Computed values

Q: What does DFT (r2SCAN) give for aragonite (CaCO3)?
A: The net magnetic moment μ is 0.0 μB/atom.

Q: What does DFT (r2SCAN) give for orthorhombic GaZnGeN3 (Pna2_1, #33)?
A: The net magnetic moment μ is 0.0 μB/atom.

Q: What does r2SCAN+rVV10 give for monoclinic AgCoAs (Pm, #6)?
A: The net magnetic moment μ is 0.1 μB/atom.

Task: estimate the DFT (r2SCAN) result for La3MoO6 (R-3).
Answer: net magnetic moment μ 0.0 μB/atom

Q: What does r2SCAN+rVV10 give for Ni2SiTe4 (P3m1)?
A: The net magnetic moment μ is 0.0 μB/atom.

Q: What does r2SCAN+rVV10 give for CrVTe4 (P21/c) (remark: the magnetic order is undecided)?
A: The net magnetic moment μ is 0.9 μB/atom.

Task: estimate the r2SCAN+rVV10 result for triclinic ScFeGeSe5 (P-1, #2).
Answer: net magnetic moment μ 0.0 μB/atom

Q: What does r2SCAN+U give for CsAgCoF6 (P-1)?
A: The net magnetic moment μ is 0.0 μB/atom.

Task: estimate the DFT (r2SCAN) result for tetragonal CdY2S4 (I-4m2, #119).
Answer: net magnetic moment μ 0.0 μB/atom

Q: What does r2SCAN+rVV10 give for orthorhombic Zr3CO4 (Cmcm, #63)?
A: The net magnetic moment μ is 0.0 μB/atom.

Task: estimate the r2SCAN+rVV10 result for rhombohedral Hg2PoS (R3m, #160).
Answer: net magnetic moment μ 0.0 μB/atom

Q: What does DFT (r2SCAN) give for monoclinic WLaSr3N5 (P2_1, #4)?
A: The net magnetic moment μ is 0.0 μB/atom.

Task: estimate the DFT (r2SCAN) result for orthorhombic Mo2YN5 (Cmce, #64).
Answer: net magnetic moment μ 0.0 μB/atom

Task: estimate the r2SCAN+U result for kagome-staircase V2Ni3O8 (remark: the magnetic order is undecided).
Answer: net magnetic moment μ 0.2 μB/atom

Q: What does DFT (r2SCAN) give for Cd6BeCoCr16S32 (R3m)?
A: The net magnetic moment μ is 0.8 μB/atom.

Q: What does DFT (r2SCAN) give for tetragonal Bi5MnLaCa3 (P4mm, #99)?
A: The net magnetic moment μ is 0.1 μB/atom.